Simulation summary

Mg2Hg3SeSTe3 [C2221] / TASK / electron effective mass m* 0.15 m₀
FePtBi6 [C2/m] / r²SCAN / D(E) averaged from about 0.4 eV below to about 0.4 eV above E_F 0.441 states/eV per atom
Nb3Cr2Mo3 [Immm] / PBEsol / V/N 15.1 A^3/atom
InAs [Cmcm] / HSE06 (remark: doubtful: it includes the strain energy of another functional's geometry) / formation energy from the elements -0.08 eV per atom [lab value: InAs (zincblende, F-43m): formation enthalpy -57.7 kJ/mol, or -0.299 eV/atom (300 K)]
Al4Ge4Te3S [Pm] / r2SCAN+D3(BJ) / formation energy from the elements -0.40 eV per atom
Ag2InAsS4 [I-4] / PBEsol / electron effective mass m* 0.46 m₀
Y2CuAl [P4/mmm] / HSE06 / calculated energy band gap 0.00 eV
Ni5Cu3 [R-3m] / r²SCAN / D(E) averaged from about 0.2 eV below to about 0.2 eV above E_F 0.889 states/eV per atom / max. atomic spin moment m_s 0.614 Bohr magnetons
Co4NiCu [P-6] / r2SCAN+SOC / magnetization M 1.32 μB/atom
Mn2Au5 [C2/m], spins ferromagnetic / r²SCAN / magnetization M 1.26 μB/atom
TaCu5Au4 [C2/m] / EAM (force field) / frequency of the lowest Γ-point optical mode (negative values denote imaginary frequencies) 50.53 cm-1
Ni2CuAgIn2 [Amm2] / BEEF-vdW / D(E) averaged from about 0.2 eV below to about 0.2 eV above E_F 0.473 states/eV per atom